DFT results

## monoclinic AuV [No. 11], (010) facet, film thickness 8.2 Å
PBEsol+D3(BJ)-ATM results
calculated band gap: 0.00 eV

## In4P3As [P3m1], Ge substituting for In (site 4 of 8), 1 in 24
r2SCAN+D3(BJ)-ATM results
remark: doubtful
net spin moment of the cell: 0.369 μB
largest spin moment on one atom: 0.050 μB

## Ni5Si, (010)-oriented film, approximately 11 Å thick
HSE06 results
calculated band gap: 0.00 eV

## hexagonal Ca2Ga6Y [No. 191], (10-10) facet, film thickness 12.7 Å
r²SCAN results
calculated band gap: 0.00 eV

## orthorhombic CuLa2Ni4Pd5 [No. 65]
r²SCAN results
density: 9.351 g/cm³
mean distance to the nearest neighbour: 2.600 Å
lattice constant a: 5.374 Å
lattice constant b: 8.962 Å
lattice constant c: 8.172 Å
mean distance from Pd to its 8 nearest neighbours: 2.605 Å

## hexagonal CoF3Fr [No. 194], neutral cobalt vacancy, 30-atom supercell, referenced to the pure elements
r2SCAN+rVV10 results
remark: doubtful: the run may have ended in a false, metastable or unconverged electronic or spin state
defect formation energy: 1.43 eV

## orthorhombic NbO8TaV2 [No. 71], neutral vanadium vacancy, 36-atom supercell, referenced to the pure elements
PBEsol results
defect formation energy: 3.13 eV

## monoclinic HgMg2SeTe4Zn2 [No. 8]
LDA results
remark: doubtful: it includes the strain energy of another functional's geometry
energy of mixing from HgZn4SeTe4 and HgMg4SeTe4 in the R3m structure: 6.324 meV/atom

## rhombohedral As2BeK2Rb2 [No. 166]
rVV10 results
calculated smallest direct gap: 0.562 eV

## BaAuBiSe3 [P21/m], (001) surface, 9.1 Å film
PBEsol results
electron affinity: 3.92 eV

## triclinic As3P2Sb3Zn4 [No. 1]
PBEsol results
volume: 24.0 Å³/atom

## cubic BeO [No. 216], (110) facet, film thickness 5.4 Å
LAK results
ionization energy: 7.64 eV